Computed values

Q: What does r²SCAN+rVV10 give for RbTl2HoCl6 [R3]?
A: The hole effective mass in the ab plane is 3.9 m_e and the c-axis hole effective mass is 3.9 m_e.

Q: What does DFT (r2SCAN) give for Mg14CoSn [P-6m2]?
A: The N(EF) with SOC is 0.36 per eV per atom.

Q: What does DFT (r2SCAN) give for phenacite-type LiZnAsO4?
A: The atomic volume is 12.7 Å³/atom.

Q: What does DFT (r2SCAN) give for Sr2Rh4AgSn3 [P-4m2]?
A: The tin 5p occupation number per atom is 2.8 and the DOS-weighted average of E − EF over occupied Sn 5p states is -3.01 eV.